Computed values

formula & space group & system & functional & remark & result \\
\hline
SrZn2Sn2 & P21/m & - & r²SCAN & - & volume 24 Å³ per atom \\
InSc₂N₃ & #123 & S substitutional on N (S_N) (next to 1 In and 5 Sc), 1/24 substitution & HSE & - & computed max. energy gap near E_F 0.992 eV; computed energy gap between occupied and unoccupied states 0.000 eV \\
PdRu₄Ti₅ & #123 & neutral Ru vacancy (V_Ru) (site 1 of 2), 40-atom supercell & r²SCAN & - & average outward relaxation of the first-neighbor shell around the defect -0.060 Å; maximum host-atom displacement 0.062 Å \\
Mg14YSn & P-6m2 & neutral H interstitial, 32-atom cell & r²SCAN & - & maximum host-atom displacement 0.091 Å \\
InSnS₂Br & #11 & - & r2SCAN+rVV10 & - & formation enthalpy -0.8 eV atom⁻¹ \\
MoWSTe₃ & #156 & P substitutional on S (P_S) (next to 3 Mo), 1/6 substitution & r²SCAN & doubtful & total magnetic moment per cell 0.440 Bohr magnetons; largest local magnetic moment (spin contribution) 0.099 Bohr magnetons \\
Be₂Ge₂PSb₃ & #5 & - & GGA-PBEsol & - & volume 23 Å³ per atom \\
Ti₅NbC₆ & #10 & neutral C vacancy (V_C) (site 2 of 4), 24-atom supercell & LDA & - & density of states within about 0.4 eV of the Fermi energy 0.274 states/eV per atom \\